Calculated properties

r2SCAN + spin-orbit coupling predicts that C₁₈H₁₈N₄O₄ in P1̄ has a magnitude of the valence-band spin splitting of 0.00 meV, a valence-band spin-splitting strength αv of 0.00 eV Å, a SOC-induced conduction-band spin splitting of 0.00 meV and a conduction-band spin-splitting coefficient α of 0.00 eV Å.